Computed values

## NbRuSi (Pnma, no. 62)
PET-OMat-S (machine-learned potential) results
minimum optical phonon frequency ω_min at the Γ point (imaginary modes negative): 103.1 cm^-1

## AuPb (P63/mmc, no. 194)
PBEsol results
minimum optical phonon frequency ω_min at the Γ point (imaginary modes negative): 60.13 cm^-1